Computed values

Compound, Case, Functional, Remark, Result
one substitutional tungsten atom on the molybdenum sublattice 2.3 Å beneath the Mo/Si-terminated (110) facet of tetragonal-phase MoSi₂, -, rev-vdW-DF2, -, height of W above the clean surface's top atoms -2.30 Å; displacement of W from the lattice site 0.01 Å; distance from W to the nearest Si 2.60 Å; distance from W to the nearest Mo 3.17 Å; Bader charge of W 0.07 e; largest displacement of a host atom 0.02 Å
substitutional W at the Si site 1.4 Å below the Si-terminated (011) surface of MnP-type RhSi, "crystal axes b, a, c in order of increasing length", rev-vdW-DF2, "a whole plane shifted sideways, so it may depend on the slab's size", height of W above the clean surface's top atoms -1.44 Å; displacement of W from the lattice site 0.40 Å; distance from W to the nearest Rh 2.45 Å; distance from W to the nearest Si 2.68 Å; Bader charge of W 0.99 e; largest displacement of a host atom 0.50 Å
one tungsten atom incorporated on the nickel sublattice of NiSi at 0.5 Å below the Ni/Si-terminated (111) face, "crystal axes b, a, c in order of increasing length", rev-vdW-DF2, -, height of W above the clean surface's top atoms -0.41 Å; displacement of W from the lattice site 0.19 Å; distance from W to the nearest Si 2.42 Å; distance from W to the nearest Ni 2.71 Å; Bader charge of W 0.17 e; largest displacement of a host atom 0.55 Å
W in place of one Sc atom 4.8 Å below the Sc-terminated ScSi(010) surface, axes c < a < b, rev-vdW-DF2, "run without spin, though it may be magnetic", height of W above the clean surface's top atoms -4.94 Å; displacement of W from the lattice site 0.12 Å; distance from W to the nearest Si 2.61 Å; Bader charge of W 0.11 e; largest displacement of a host atom 0.25 Å
W-substituted Al₃Sc(111) (one Al replaced in the terminating Al/Sc plane), -, rev-vdW-DF2, -, height of W above the clean surface's top atoms -0.29 Å; displacement of W from the lattice site 0.31 Å; distance from W to the nearest Al 2.75 Å; distance from W to the nearest Sc 2.79 Å; Bader charge of W -1.68 e; largest displacement of a host atom 0.16 Å